Calculated properties

amorphous SiO2 with 4.1 OH per nm², (cyclopentadienyl)tris(dimethylamido)hafnium adsorbed on a full inhibitor layer of HCOOH (bound by HCOOH + OH* → CHO2* + H2O; 4.1 per nm²), 1.45 nm² cell / transition-state theory on optB88-vdW//r2SCAN+rVV10 (remark: not checked against measurements; one patch of a glass that a learned potential made; the slab has a lower form; with estimated vibrations) / 150 °C rate constant for desorption as the intact molecule, as log10(k/s⁻¹): 9.8 / 250 °C rate constant for desorption as the intact molecule, as log10(k/s⁻¹): 11.6 / 350 °C rate constant for desorption as the intact molecule, as log10(k/s⁻¹): 12.8